At the DFT (PBEsol) level, Ga$_3$In$_2$BN$_6$ [#25] shows an atomic volume of 11.5 Å³/atom.
At the r2SCAN+D3(BJ)-ATM level, Ca2ThTe2S2 [Cmmm] shows an atomic volume of 30.8 Å³/atom.